Compound, Space group, Method, Remark, net spin moment [Bohr magnetons per atom]
zincblende thallium antimonide, -, r²SCAN+rVV10, -, 0.00
Mn7Sb10O18I8, "P-1, no. 2", r²SCAN+U+rVV10, the magnetic order is undecided, 0.12
AgBSe2, "Cc, no. 9", r²SCAN+rVV10, -, 0.00
La2Pd3Al2, "Cmcm, no. 63", r2SCAN, -, 0.00